First-principles data

Formula & Space group & Case & Method & Remark & Result \\
\hline
Ta₃W₂ & I4/mmm & - & r2SCAN & - & unit-cell edge length a 3.241 Å; unit cell dimension c 16.23 Å \\
ordered Mg₀.₅Zn₀.₅Te₀.₃₇₅Se₀.₆₂₅ & P1 & - & PET-OMat-S+D3(BJ) (machine-learned potential) & - & formation enthalpy -0.8 eV per atom \\
Fe₁₃Co₂Ni & P4/mmm & - & PBEsol & - & electronic density of states near the Fermi level (within about 0.4 eV) 0.890 states/eV per atom; spin polarization around the Fermi energy 0.56 %; maximum site-projected spin moment 2.523 μ_B \\
In₃N₂P & P3m1 & neutral missing N atom (VN) (site 2 of 4), 36-atom supercell, elemental reference states & r2SCAN & - & formation enthalpy 1.2 eV \\
SrMg₅S₆ & C2/m & - & GLLB-SC & - & calculated energy band gap 5.9 eV \\
ZrVMoGa₄ & I4̄m2 & - & PET-OMat-S (machine-learned potential) & - & B0 137 GPa \\
GaAl₂P₂Sb(010) surface & Cm & 10.0-Å-thick slab & optB86b-vdW & - & E_vac − E_VBM 5.4 eV \\
ordered Cd₀.₁₂₅Zn₀.₈₇₅S₀.₇₅Te₀.₂₅ & P3m1 & neutral missing S atom (VS) (site 6 of 6), 48-atom supercell, elemental reference states & r²SCAN+rVV10+SOC & doubtful: it includes the strain energy of another functional's geometry & formation enthalpy 4.3 eV \\